Computed values

[r2SCAN] zinc blende gallium arsenide (F-43m), interstitial C atom (Cᵢ), global-minimum configuration found for each charge state (remark: the spin is unsure): minimum principal component of the elastic dipole tensor for q = 0 (positive = expansive) = -0.4 eV, intermediate principal elastic dipole component, charge 0 (sign convention: positive = expansive) = 7.4 eV, P_1 in the 0 charge state (elastic dipole principal values ordered P_1 ≥ P_2 ≥ P_3, positive for dilatation of the crystal) = 12.5 eV
[r2SCAN] TiTaN2 (I41/amd), Si migration by the interstitial mechanism, an ordered alloy: net atomic charge of Si from Bader analysis, lowest-energy state = -0.19 e, μ(Si) in the lowest-energy state = 0 μB, relaxation volume in the lowest-energy state = 24.3 Å³, shortest Si–N interatomic distance in the most stable configuration = 1.69 Å
[rev-vdW-DF2] Ni(CH₂CHCH₂)₂ adsorbed on (111)-oriented, Ni/Si-terminated NiSi after prior adsorption of 5.2 CH₃ per nm², supercell area of 1.16 nm²: total net Bader charge summed over the adsorbate atoms = 0.00 e, work function shift upon adsorption = -0.09 eV, highest adsorbate normal-mode frequency (harmonic approximation) = 3108 cm^-1
[HSE06 on r2SCAN+rVV10 geometries] perovskite BaTiO3 with 4 Pb for Ba in 8 formula units, one quasi-random cell, stress-free, space group P42mc (remark: not checked against measurements): calculated band gap = 3.17 eV
[r2SCAN on r2SCAN+rVV10 geometries] bare (111)-oriented copper surface, adsorbed product of the step AlMe2(OiPr) → AlMe(OiPr)* + Me*, θ = 1.14 nm⁻² (remark: the product may have lower forms): post-adsorption work function φ = 3.91 eV
[r2SCAN+rVV10//rev-vdW-DF2] Rh–hfac bond cleavage on Rh(100) (Rh(hfac)(CO)₂* → Rh(CO)₂* + hfac*), hfac: hexafluoroacetylacetonate (remark: this method puts whole depositions too far uphill): energy change of the surface reaction, each species adsorbed on its own = 0.18 eV
[HSE06] rutile SnO2 (P42/mnm), Al on Sn's site next to Ta on Sn's site, in its lowest form at each charge (remark: the supercell may bias an open shell's anisotropy; not checked against measurements): formation energy shift per percent of tensile biaxial (001) strain, q = +1, at E_F = E_V = 91 meV/%, first derivative of the defect formation energy with respect to tensile strain, [100] uniaxial stress, q = +1, Fermi level pinned at the top of the valence band = 19 meV/%
[r2SCAN+rVV10] α-AlF₃(01-12), 5c site, reaction Al* + 3 F* + CF3COOH(g) → Al vacancy + AlF2(CF3COO)(g) + HF(g) at a top Al atom (originally bonded to 5 F), 1.92 nm² supercell (remark: this method missed its lab check on which materials etch): total reaction energy per atom removed = 5.46 eV